Calculated properties

compound; symmetry; case; method; energy relative to the unstrained cell [meV/atom]; mean in-plane stress, positive in tension [GPa]
wurtzite BeO; P63mc; +2.4% biaxial strain in the (10-10) plane, other dimensions held; MACE-MPA-0 (machine-learned potential); 10.99; 9.901